First-principles data

PBEsol run on K2In7 intermetallic (space group P-3m1) finished: logarithmic average phonon frequency ω_log = 6.0 meV, clean-limit London penetration depth = 56 nm, intrinsic coherence length ξ0 = 207 nm, superconducting gap anisotropy on the Fermi surface = 28 %, product λ⟨ω²⟩ of EPC constant and mean square phonon frequency = 53 meV²